Computed values

According to DFT (r2SCAN), C14H8S2 (P21/c) has a CBM effective mass of 2.18 m₀.
According to r²SCAN+D3(BJ), ordered GaSe0.75S0.25 (P63mc) (-2.4% strain applied along the [1-100] axis) has a CBM effective mass of 0.43 m₀.
According to rev-vdW-DF2, YAlCl6 (C2) ((001) in-plane biaxial strain of +1%) (remark: doubtful) has a CBM effective mass of 1.17 m₀.
At the EV93 level, ZnCdH4F8 (F222) shows a CBM effective mass of 0.53 m₀.
According to rVV10, C6H5FN2 (P-1) (remark: doubtful) has a CBM effective mass of 5.24 m₀.
At the DFT (r2SCAN) level, keatite (SiO2) (P43212) (+0.75% uniaxial strain along [001]) shows a CBM effective mass of 0.53 m₀. When SiO2 (amorphous) is measured, the electron mass is 0.5 m_e (film, tunnelling effective mass, thermally grown thin oxide, Fowler-Nordheim tunnelling).
At the DFT (PBEsol) level, Zn2CdS3 (Cmc21) shows a CBM effective mass of 0.15 m₀.
At the hybrid DFT (HSE06) level, Pb5CdSe3Te3 (P3m1) ((11-20) in-plane biaxial strain of -1.5%) (remark: doubtful) shows a CBM effective mass of 0.19 m₀.